Crystal	Space group	System	measured	Functional	Remark	Electron affinity [eV]
B1 KF(001) surface	-	film thickness 10.8 Å	-	TPSS	-	0.64
Mg1 S5 Zn4(100) surface	I-4	film thickness 8.6 Å	-	PBE0@PBE	-	3.63
Ge1 O4 Si1(110) surface	C2221	film thickness 15.2 Å	-	PBE	-	4.13
As1 Ga3 P1 Sb1(11-20) surface	P3m1	film thickness 6.1 Å	-	PBEsol	-	4.84
Bi2 Ca1 Mg2(11-20) surface	P-3m1	film thickness 9.5 Å	-	HSE06@PBE	-	3.20
PbTe	-	(010) film, about 8 Å thick, with Se for the outermost Te	-	PBEsol	-	4.38
zinc-blende CdTe	F-43m	(110) surface, 13.8 Å film	CdTe (cubic, F-43m): electron affinity 4.28 eV	revTPSS	-	3.80
C2 Si1 Ti1(11-20) surface	P3m1	film thickness 4.9 Å	-	PW91	-	3.84
H1 Na1 S1	-	thin (100)-oriented layer, ~11 Å thick, indexed on the ordered crystal's axes, outermost Na replaced by K	-	LDA	-	1.33
3C-SiC(110) surface	F-43m	hydrogen-terminated film, 4.6 Å thick	-	vdW-DF	-	2.45
chalcopyrite CuGaSe2(110) surface	I-42d	film thickness 3.9 Å	CuGaSe2 (I-42d): electron affinity 4 eV	r2SCAN	-	3.61
Bi1 Ge1 Sb1 Te4	R3m	atomically thin sheet, 1-layer-thick film	-	HSEsol	doubtful	4.26
CdO	Fm-3m	(001) surface, 9.4 Å film	-	r2SCAN+D3(BJ)	-	4.71
As1 Sb1(11-20) surface	R3m	film thickness 6.1 Å	-	r2SCAN+D4	-	4.53
Al2 Ga2 O8 Si1(001) surface	C2/m	film thickness 14.9 Å	-	r2SCAN+D4	-	4.42
Ge1 O4 Zr1	-	thin (001)-oriented layer, thickness: approx. 10 Å	-	r2SCAN	-	3.37
Ga1 Se1	-	atomically thin sheet	-	r2SCAN	-	3.84
Hg1 S2 Zn1(10-10) surface	P63mc	film thickness 3.4 Å	-	r2SCAN	-	3.96
KScO2	R-3m	(11-20) surface, 8.0 Å film	-	PBEsol	-	1.14
Bi2 S3 Sb2 Se3	-	atomically thin sheet	-	PBE	-	5.20
scheelite HfGeO4(001) surface	-	film thickness 10.4 Å	-	PBE	-	3.71
Al1 N1(10-10) surface	-	film thickness 10.8 Å	Al1 N1 (P63mc): electron affinity 1.9 eV	PBEsol	-	3.04
3R-MoSe2	-	atomically thin sheet, 3-layer stack	-	HSE06@PBE	doubtful	3.60
Bi2 Sb1 Sc1 Te6	-	atomically thin sheet	-	HSEsol	doubtful	3.94
O2 Si1	-	thin (0001)-oriented layer, t ≈ 7 Å, outermost O atoms replaced with S	-	PBEsol+D3(BJ)	-	4.42
In2 N1 P1(11-20) surface	P3m1	film thickness 5.7 Å	-	PBE	-	4.43
La1 Lu1 O3(100) surface	P21/m	film thickness 11.9 Å	-	TPSS	-	1.73
MgCdTe2	P3m1	(11-20) surface, 9.2 Å film	-	r2SCAN	-	3.39
NaYS2	R-3m	(11-20) surface, 4.0 Å film	-	HSE06@PBE	-	2.15
Ga1 O4 P1(100) surface	I-4	film thickness 4.9 Å	-	PBE	-	5.05
Na1 Nb1 O3	-	thin (10-11)-oriented layer, t ≈ 9 Å, outermost O atoms replaced with Se	-	PBE	-	3.75
3R-WS2	R3m	sheet, 1 layer	-	HSE06	-	3.63